First-principles data

Formula & Space group & measured & Theory & Remark & net spin moment [μB per atom] \\
\hline
CaGdO$_2$ & R-3m & - & r²SCAN & - & 0.0 \\
Cd3ZnSe4 & P-43m & - & r²SCAN & - & 0.0 \\
fcc Nd & Fm-3m & - & r²SCAN & 4f moments left out & 0.0 \\
K3Ta(O2)4 & I-42m & - & HSE & - & 0.0 \\
Zn$_2$VO$_4$ & Imma & - & HSE & - & 0.0 \\
TbTiSi & P4/nmm & - & GGA-PBEsol & 4f moments left out & 0.0 \\
Mg$_7$HgZn$_{16}$S$_{24}$ & Pm & - & r²SCANh & - & 0.0 \\
AgAuTe$_4$ & P2/c & - & r²SCAN & - & 0.0 \\
(NH4)8Sn(TeBr6)3Br6 & Pm-3m & - & HSE06+D3 & - & 0.0 \\
Mg$_3$Te$_2$Se & Cc & - & r²SCANh & - & 0.0 \\
Y$_6$UO$_{12}$ & R-3 & - & r²SCAN & - & 0.0 \\
Ni$_7$BeSi$_{16}$ & Fm-3m & - & r²SCAN & - & 0.0 \\
Ag$_3$CuTa$_{12}$O$_{32}$ & P222 & - & HSE & - & 0.0 \\
Fe2GeSi & P4/mmm & FeSi0.5Ge0.5 (alloy, P213): saturation moment per atom 0.1 μB (polycrystal, spontaneous moment) & r²SCAN & - & 0.0 \\
Cu$_{16}$Mg$_8$Sn$_7$MoTe$_{32}$ & I-42m & - & r²SCAN+rVV10 & the magnetic order is undecided & 0.0 \\
Zr$_5$Pb$_3$Si & P6$_3$/mcm & - & r²SCAN & - & 0.0 \\
Cu$_{27}$Se$_{20}$ & P-4 & - & r²SCAN+rVV10 & - & 0.0 \\
Mg$_8$Sc$_{15}$NbO$_{32}$ & R-3m & - & PBE0 & the magnetic order is undecided & 0.0 \\
TaMoS$_4$ & Pm & - & r²SCAN+D4 & - & 0.0 \\
NaAuTe & P63/mmc & - & r²SCAN & - & 0.0 \\
Cu$_2$MgO$_3$ & Pmmn & - & r²SCAN & - & 0.0 \\
Mn4SiP & Pnma & - & r²SCAN & - & 1.9 \\
ScNbRu$_2$ & Fm-3m & - & r²SCAN & - & 0.0 \\
NiSi26C27 & F-43m & - & r²SCAN & - & 0.0 \\